DFT results

RbKSi4O9 (P-1); HSE; calculated least direct gap: 5.65 eV
TlBa2AgTe3 (Cmce); r2SCAN+rVV10; net moment: 0.0 μB/atom
NaTl4In5Se10 (I4/m), (101) slab; r2SCAN+rVV10; surface energy: 0.4 J/m2
TlTaO3 (R3m); r²SCAN; density: 10.70 g/cm³; cohesive energy: 6.10 eV/atom
SrLaInSiO6 (R3), H_i center; r²SCAN; binding energy of one added H atom: -2.99 eV; volume that one added H atom takes up: 16.0 Å³; change of the cell's net moment with one H atom added: 1 μB
Sr23SiO24 (Cm); G0W0 with spin-orbit coupling; calculated band gap: 3.1 eV
SrCaLaTaO6 (P2_1); HSE; energy of formation: -3.3 eV/atom
CuCrO2 (R-3m), (01-12) slab; r2SCAN+U; surface energy: 1.1 J/m2
ScNbBi2 (P-3m1); r2SCAN+rVV10; shear modulus: 38 GPa; Young's modulus: 98 GPa
LiBeVO4 (R3), (01-12) slab; r²SCAN; surface energy: 0.9 J/m2
CaHf4N6 (P2/m); r²SCAN; energy of formation: -1.8 eV/atom
SbSeBr (P21/m); r2SCAN+D4; calculated band gap: 1.1 eV; vs measured: SbSeBr (SbSI type, Pnma): band gap = 1.84 eV